Simulation summary

Formula	Symmetry	Case	Theory	Remark	Result	experiment
SrO	P63/mmc	started as wurtzite	RPBE	-	formation energy -2.5 eV/atom	SrO (Fm-3m): formation enthalpy = -590.4 kJ/mol (298 K)
Ga4TeSe3	P-3m1	P-3m1 order with 0% unlike pairs	PET-OMAD-S+D3(BJ) (machine-learned potential)	-	energy relative to the P-3m1 order with 17% unlike pairs -0.034 meV/atom	-
wurtzite aluminium antimonide	-	+2.4% equibiaxial strain in (0001)	PBEsol	-	lattice constant a 4.454 Å; lattice constant c 7.078 Å; density 4.062 g/cm³; mean distance to the nearest neighbour 2.686 Å; shortest distance from Sb to its first shell of neighbours 2.686 Å; longest distance from Sb to its first shell of neighbours 2.710 Å	unstrained AlSb (F-43m): density = 4.26 g/cm³ (300 K)
rhombohedral MnBi2P2I2	R-3m, no. 166	-1.5% equibiaxial strain in (0001)	LDA (VWN)	-	largest spin moment on one atom 4.051 μB	-
SnWSe4	P2/m	-	SCAN	doubtful: it includes the strain energy of another functional's geometry	formation energy -0.2 eV/atom	-
orthorhombic SnSi3O8	Immm, no. 71	-	SevenNet-l3i5 (machine-learned potential)	without LO-TO splitting	highest zone-center phonon frequency 880 cm-1	-
orthorhombic CuScSn2O6	Amm2, no. 38	-	r2SCAN	-	calculated band gap 0.4 eV	-
tetragonal BST 50/50	P4/mmm, no. 123	-	PBE	-	volume 13 Å³/atom	-